Computed values

Compound; Space group; System; Theory; Substitution energy [eV]
In5AlP6; P-4m2; O substituting for P (site 2 of 3), 1 in 12; SevenNet-0 (machine-learned potential); -1.0
MgZn3O4; P3m1, no. 156; point defect Ag_Mg, sublattice concentration 1/4; DFT-PBEsol; 6.4